Calculated properties

crystal  symmetry  method  ΔH_f [eV/atom]
Ni2AuGa  P4/mmm  hybrid DFT (HSE06)  -0.2